Computed values

With HSE06, we obtain for a complex of O in an interstitial position and O in an interstitial position in β-silicon nitride (charge -1, spin 1/2, about C1 symmetry, nucleus: N with 3 Si at 1.68 to 1.73 Å, 2.39 Å from the atom with the most spin) a ¹⁴N isotropic hyperfine coupling constant of 18.9 MHz, a ¹⁴N anisotropic hyperfine constant b (A∥ = a + 2b) of 3.73 MHz, a ¹⁴N quadrupole coupling constant e²qQ/h of -1.84 MHz, a η_Q of 0.70, a net spin within the atom's Voronoi cell of 0.066 electrons and a spin-up minus spin-down s occupation in the atom's PAW sphere of 0.007 electrons.